crystal & symmetry & case & method & remark & result \\
\hline
monoclinic HfO2 & P21/c & Zr on Hf's site next to interstitial O, charge -2, atom: O with 1 Zr at 2.08 Å, 2 Hf at 2.11 to 2.17 Å and 6 O at 2.34 to 2.70 Å, part of the defect & r2SCAN meta-GGA & - & ground-state Bader charge of O -1.27 e \\
low quartz (SiO2) & - & pair made of a missing O atom and H at an interstitial site, charge +1, atom: O with 3 Si at 1.77 to 1.82 Å, 1.8 Å from the defect & r2SCAN meta-GGA & - & ground-state Bader charge of O -1.65 e; change in O Bader charge relative to the perfect crystal -0.03 e \\
a-Al2O3 with OH coverage of 7.2 nm⁻² & - & surface O atom (bonded to H and Al, and to Si of the adsorbate; 0.1 Å below the adsorbate-free surface's top heavy atom) beside intact adsorbed SiCl4, at a coverage of 0.90/nm² & r²SCAN on r²SCAN+rVV10 geometries & one small patch, and a learned potential made the glass; the surface is metastable, as it has a lower form; a bond of the surface opens & Bader charge on O in the ground state -1.51 e; final-state Bader charge of O, including the core-hole charge -0.93 e \\
Hf1 O4 Zr1 & Pc, monoclinic & pair made of F incorporated on the O sublattice and N incorporated on the O sublattice, polar orthorhombic phase, alternating Hf/Zr (001) layers, charge state -2, at the O site coordinated by 2 Zr (2.04–2.16 Å) and 1 Hf (2.13 Å) and the O site coordinated by 2 Hf (2.12–2.24 Å) and 2 Zr (2.15–2.26 Å) & r2SCAN meta-GGA & - & Bader atomic charge at a single O site (distance to defect centre: 4.1 Å) -1.35 e; Bader atomic charge at a single Hf site (distance to defect centre: 4.5 Å) 2.37 e; Bader atomic charge at a single Zr site (distance to defect centre: 5.4 Å) 2.48 e; Bader atomic charge at a single O site (distance to defect centre: 6.6 Å) -1.31 e \\
OH-terminated m-ZrO2(-111) (4.5 bridging OH nm⁻²) & - & surface O atom (bonded to Zr, and to Zr of the adsorbate; accepting an H bond from O; 0.3 Å above the adsorbate-free surface's top heavy atom) beside the adsorbed product of the step O-H* + ZrCp(NMe2)3 → O-Zr(C5H5)(NMe2)2* + HNMe2, at a coverage of 0.75/nm² & r²SCAN on r²SCAN+rVV10 geometries & the product may have lower forms & Bader charge on O in the ground state -1.23 e; final-state Bader charge of O, including the core-hole charge -0.77 e \\
clean surface of InGaZnO4 in the amorphous phase & - & surface O atom (bonded to Ga and In, and to Mg of the adsorbate; 0.1 Å below the adsorbate-free surface's top heavy atom) beside intact adsorbed MgCp2, at a coverage of 0.86/nm² & r²SCAN on r²SCAN+rVV10 geometries & one small patch, and a learned potential made the glass; partly dissociated, with a bond stretched by over 18%; at best metastable, as a reacted form is lower & Bader charge on O in the ground state -1.32 e; final-state Bader charge of O, including the core-hole charge -0.80 e \\